| Compound | Space group | System | Theory | Remark | Result |
|---|---|---|---|---|---|
| BaZnAsF | P4/nmm | Ba-site K (KBa) | r2SCAN with HSE06 band edges | - | (0/1-) CTL above the VBM 0.04 eV; (0/1-) CTL below the CBM 0.97 eV |
| NaPr(SeO4)2 | P-1 | native O interstitial (O_i) | HSE06 | 4f levels left out | (1-/2-) CTL above the VBM 3.30 eV; (1-/2-) CTL below the CBM 2.48 eV |